1. baddeleyite-type HfO2, (Al_Hf–Zr_Hf) defect complex: HSE06 hybrid DFT binding energy of the complex (energy released on pairing) for EF at midgap 0.03 eV, binding energy of the complex (energy released on pairing) for EF at the CBM -0.07 eV, binding energy of the complex (energy released on pairing) for neutral pair from neutral constituents 0.01 eV